{"formula": "GaZr2C", "sg": "R3m, rhombohedral", "case": "(11-20) face, 9.9 Å slab", "xc": "DFT-HSE06", "remark": "doubtful: it includes the strain energy of another functional's geometry", "surface energy γ [J m-2]": 2.02}
{"formula": "PdTa", "sg": "P4/mmm, tetragonal", "case": "(110) face, 3.9 Å slab", "xc": "LDA (VWN)", "remark": "doubtful: it includes the strain energy of another functional's geometry", "surface energy γ [J m-2]": 2.66}
{"formula": "MgBa2AsSb", "sg": "Cmc2_1, orthorhombic", "case": "(100) face, 9.5 Å slab", "xc": "DFT-HSE06", "surface energy γ [J m-2]": 0.68}
{"formula": "Cu5NiRu2", "sg": "P3m1, trigonal", "case": "(11-20) face, 3.9 Å slab", "xc": "DFT-HSE06", "remark": "doubtful: it includes the strain energy of another functional's geometry", "surface energy γ [J m-2]": 1.68}
{"formula": "omega-phase Ti", "case": "(10-11) face, 11.4 Å slab", "xc": "SG4", "remark": "doubtful: it includes the strain energy of another functional's geometry", "surface energy γ [J m-2]": 2.26, "observed": "Ti (phase not stated): mean surface energy 1.7 J/m² (high temperature, printed temperature unit doubtful)"}
{"formula": "Al6Ir5", "sg": "Immm, orthorhombic", "case": "(001) face, 19.0 Å slab", "xc": "SevenNet-0 (machine-learned potential)", "surface energy γ [J m-2]": 1.64}
{"formula": "Mg5Zn", "sg": "R32", "case": "(10-10) surface, 7.7 Å film", "xc": "HISS", "remark": "doubtful: it includes the strain energy of another functional's geometry", "surface energy γ [J m-2]": 0.75}
{"formula": "In2Ni4Sr", "sg": "I4/mcm, tetragonal", "case": "(101) face, 8.3 Å slab", "xc": "DFT-PBEsol", "surface energy γ [J m-2]": 1.25}
{"formula": "Sr3BaSb2O", "sg": "I4mm, tetragonal", "case": "(100) face, 9.9 Å slab", "xc": "SevenNet-l3i5 (machine-learned potential)", "surface energy γ [J m-2]": 0.45}
{"formula": "NiAuIn2", "sg": "P-3m1", "case": "(10-10) surface, 3.6 Å film", "xc": "DFT-PBEsol", "surface energy γ [J m-2]": 0.95}
{"formula": "Pb2SnSSe2", "sg": "P-3m1", "case": "(11-20) surface, 8.5 Å film", "xc": "SG4", "remark": "doubtful: it includes the strain energy of another functional's geometry", "surface energy γ [J m-2]": 0.33}
{"formula": "CuSbTe", "sg": "Pnma, orthorhombic", "case": "(001) face, 9.0 Å slab", "xc": "DFT-r2SCAN", "surface energy γ [J m-2]": 0.81}
{"formula": "TaPd2", "sg": "Immm", "case": "(010) surface, 9.6 Å film", "xc": "DFT-r2SCAN", "surface energy γ [J m-2]": 2.63}
{"formula": "Al6CuRh5", "sg": "Immm, orthorhombic", "case": "(001) face, 19.1 Å slab", "xc": "SevenNet-l3i5 (machine-learned potential)", "surface energy γ [J m-2]": 1.49}
{"formula": "Ga", "sg": "Cmcm, orthorhombic", "case": "(010) face, 8.0 Å slab", "xc": "WC", "remark": "doubtful: it includes the strain energy of another functional's geometry", "surface energy γ [J m-2]": 0.76, "observed": "Ga (Cmce): mean surface energy 0.77 J/m² (293 K)"}
{"formula": "Zr6PdTe2", "sg": "P-62m", "case": "(10-10) surface, 6.7 Å film", "xc": "DFT-PBEsol", "surface energy γ [J m-2]": 1.44}
{"formula": "Co4LaCaGe4", "sg": "P4/mmm, tetragonal", "case": "(101) face, 3.7 Å slab", "xc": "DFT-r2SCAN", "surface energy γ [J m-2]": 1.51}
{"formula": "InNiY", "sg": "P-62m, hexagonal", "case": "(10-10) face, 12.7 Å slab", "xc": "WC", "remark": "doubtful: it includes the strain energy of another functional's geometry", "surface energy γ [J m-2]": 1.66}
{"formula": "TlCsO2", "sg": "R-3m, rhombohedral", "case": "(11-20) face, 3.5 Å slab", "xc": "DFT-HSE06", "surface energy γ [J m-2]": 0.08}
{"formula": "orthorhombic InYO3", "case": "(001) face, 5.5 Å slab", "xc": "HISS", "remark": "doubtful: it includes the strain energy of another functional's geometry", "surface energy γ [J m-2]": 1.48}
{"formula": "Ga2Mo3TiC2", "sg": "P3m1, trigonal", "case": "(11-20) face, 7.6 Å slab", "xc": "DFT (LDA)", "remark": "doubtful: it includes the strain energy of another functional's geometry", "surface energy γ [J m-2]": 2.82}
{"formula": "Al4PtGe", "sg": "P4/mmm, tetragonal", "case": "(101) face, 6.9 Å slab", "xc": "DFT-r2SCAN", "surface energy γ [J m-2]": 0.97}
{"formula": "AlMg2NaS4", "sg": "I-42m, tetragonal", "case": "(100) face, 6.0 Å slab", "xc": "DFT-PBEsol", "surface energy γ [J m-2]": 0.68}
{"formula": "HgCdOSe", "sg": "Pca2_1, orthorhombic", "case": "(100) face, 16.7 Å slab", "xc": "DFT-PBEsol", "surface energy γ [J m-2]": 0.37}
{"formula": "NiCsBr3", "sg": "P6_3/mmc, hexagonal", "case": "(11-20) face, 7.4 Å slab", "xc": "SevenNet-l3i5+D3(BJ) (machine-learned potential)", "surface energy γ [J m-2]": 0.23}
{"formula": "AlPt6Ba2P", "sg": "R-3m, rhombohedral", "case": "(11-20) face, 9.8 Å slab", "xc": "DFT-HSE06", "remark": "doubtful: it includes the strain energy of another functional's geometry", "surface energy γ [J m-2]": 1.07}
{"formula": "Al5Ni2PtCo2", "sg": "P4/mmm, tetragonal", "case": "(110) face, 4.0 Å slab", "xc": "DFT-PBEsol", "surface energy γ [J m-2]": 2.08}
{"formula": "VTaHfC2", "sg": "R3m, rhombohedral", "case": "(11-20) face, 4.7 Å slab", "xc": "DFT-r2SCAN", "surface energy γ [J m-2]": 3.16}
{"formula": "BaCF", "sg": "C2/m, monoclinic", "case": "(010) face, 6.5 Å slab", "xc": "DFT-HSE06", "surface energy γ [J m-2]": 0.52}
{"formula": "SnPd5", "sg": "Cmme, orthorhombic", "case": "(110) face, 4.5 Å slab", "xc": "DFT-r2SCAN", "surface energy γ [J m-2]": 1.37}
{"formula": "OsSbTe", "sg": "P2_1/c, monoclinic", "case": "(001) face, 9.2 Å slab", "xc": "r2SCAN+SOC", "remark": "doubtful: it includes the strain energy of another functional's geometry", "surface energy γ [J m-2]": 1.08}
{"formula": "Nb2Co3Ag", "sg": "Ama2", "case": "(010) surface, 12.4 Å film", "xc": "vdW-DF-cx", "remark": "doubtful: it includes the strain energy of another functional's geometry", "surface energy γ [J m-2]": 2.57}